{"compound": "RhSiZr (001)", "space_group": "Pnma, No. 62", "system": "top layer Rh, then Si", "method": "r2SCAN", "outward displacement of the outermost Rh atoms relative to the slab centre [Å]": -0.28}
{"compound": "PdP2 (palladium diphosphide)", "space_group": "C2/c, No. 15", "system": "(001) slab, top layer a half layer of Pd, then P", "method": "r2SCAN", "calculated band gap energy at the crystal face [eV]": 0.16}
{"compound": "BCuSSe", "space_group": "Cc, No. 9", "system": "selenium-on-sulfur antisite defect, Δμ at the growth limit of lowest defect ΔHf", "method": "r2SCAN with HSE06 band edges", "formation energy (charge 0, Fermi level at VBM) [eV]": 0.13, "formation energy (charge -1, Fermi level at VBM) [eV]": 3.16, "formation energy (charge -2, Fermi level at VBM) [eV]": 5.59}
{"compound": "CaFe2O4-type magnesium aluminate (001)", "system": "top layer O, then O and Mg", "method": "r2SCAN", "filled surface-state level above Ev [eV]": 0.45, "onset of empty surface states below the bulk CB edge [eV]": 0.52, "direction-averaged surface stress (tensile positive) [N/m]": 3.5}
{"compound": "Ba3In2O6", "space_group": "I4/mmm, No. 139", "system": "indium monovacancy", "method": "r2SCAN with HSE06 band edges", "trap level Et − Ev (+1/0) [eV]": 0.80, "donor ionization energy (+1/0) [eV]": 1.30, "trap level Et − Ev (−2/−3) [eV]": 1.37, "trap depth Ec − Et (−2/−3) [eV]": 0.73}
{"compound": "BiIn3Te6", "space_group": "P21/m, No. 11", "system": "substitutional lead impurity at the bismuth site, Δμ at the growth limit of lowest defect ΔHf", "method": "r2SCAN+rVV10 with HSE06 band edges", "remark": "further charges may be stable", "formation energy (charge -1, Fermi level at VBM) [eV]": 0.07}
{"compound": "PdSn3Sr", "space_group": "I4mm, No. 107", "system": "dilute S impurity", "method": "r2SCAN", "remark": "it replaces Sn; with a chemical potential of -0.09 eV for the replaced atom", "solution energy relative to the elemental solute [eV]": -0.71}
{"compound": "tetragonal perovskite strontium stannate", "system": "tin-on-strontium antisite defect", "method": "HSE06", "remark": "further charges may be stable", "trap level Et − Ev (+2/0) [eV]": 2.17, "trap depth Ec − Et (+2/0) [eV]": 1.31}